Within r2SCAN with independent particles and HSE06's gap, at 589 nm, SrGe2O5 in Pbam is found to have an optical birefringence at λ = 589 nm (provided ħω is below the direct bandgap) of 0.071 and a n at 589 nm (for ħω < direct Eg) of 1.89.
YRh2Zn3 in P6/mmm was studied in DFT-r2SCAN, where its ρ equals 8.22 g/cm3, its energy above the lowest-energy combination of other phases equals -3 meV per atom, its energy of cohesion equals 3.82 eV atom⁻¹ and its DOS at the Fermi level equals 0.49 per eV per atom.